{"formula": "Cd3ZnTe3S", "sg": "Pmm2", "case": "-1% uniaxial strain along [001]", "xc": "DD-RSH-CAM+SOC", "computed energy band gap [eV]": 1.42}